At the DFT (r2SCAN) level, Zr₆PtSb₂ (P-62m) shows a density of 8.26 g/cm³, an energy above competing phases of -47 meV/atom, a cohesive energy of 5.80 eV/atom and a states at Fermi level of 0.65 per eV per atom. At the DFT (r2SCAN) level, KZr2N3 (R3m) shows a density of 5.14 g/cm³ and a cohesive energy of 5.85 eV/atom. At the r2SCAN+rVV10 level, Be₄TeSe₃ (I-42m) shows a density of 4.54 g/cm³, an energy above competing phases of 27 meV/atom and a cohesive energy of 4.07 eV/atom. According to r2SCAN+rVV10, CeThO₄ (P-3m1) has a density of 8.71 g/cm³, an energy above competing phases of 59 meV/atom and a cohesive energy of 7.63 eV/atom. According to vdW-DF-cx, Sc₂TaS₆ (R-3) has a density of 4.19 g/cm³, an energy above competing phases of 121 meV/atom and a states at Fermi level of 0.36 per eV per atom. According to DFT (r2SCAN), LiCaLaWO6 (P21) has a density of 6.36 g/cm³, an energy above competing phases of 8 meV/atom and a cohesive energy of 6.27 eV/atom. At the r2SCAN+rVV10 level, Na₃Li₃Sb₂ (P-4m2) shows a density of 3.28 g/cm³, an energy above competing phases of 22 meV/atom and a cohesive energy of 2.37 eV/atom. At the DFT-PBEsol level, TmV₁₇B₃₆ (P6/mmm) shows a density of 5.58 g/cm³, an energy above competing phases of 21 meV/atom and a states at Fermi level of 0.37 per eV per atom. At the DFT (r2SCAN) level, TiMoBC (Cmcm) shows a density of 6.67 g/cm³, an energy above competing phases of -16 meV/atom, a cohesive energy of 6.80 eV/atom and a states at Fermi level of 0.29 per eV per atom. At the DFT-PBEsol level, NbWCo₂BC (Pmc2₁) shows a density of 11.51 g/cm³, an energy above competing phases of 65 meV/atom and a states at Fermi level of 0.20 per eV per atom. According to HSEsol, Ag₁₆In₁₆PSe₁₅S₁₅At (P1) has a density of 5.53 g/cm³ and an energy above competing phases of 17 meV/atom. At the r2SCAN+rVV10 level, ScP (F-43m) shows a density of 2.45 g/cm³ and a cohesive energy of 5.01 eV/atom. When ScP (Fm-3m) is measured, the cohesive energy is 1062 kJ/mol (heats of formation). When ScP (NaCl type, Fm-3m) is measured, the density is 3.365 g/cm³ (powder, x-ray density).